DFT-HSE06 gives nitrogen on the oxygen site near the interface of a-Al2O3 on a-InGa3Zn2O8 (interface 1, depth 0.7 Å into a-Al2O3, 3 aluminum neighbors) (remark: one site in one model; includes a wider rearrangement of the stack; not converged with the cell's size; an unsure charge correction; this method missed its lab check; includes rebonding) a vertical transition level relative to the a-InGa3Zn2O8 valence band maximum, q = +5 → +4 of 3.32 eV, an E_relax after vertical transition (+5 → +4) of 1.89 eV and a mass-weighted displacement ΔQ between charge states +5 and +4 of 5.2 amu^½ Å.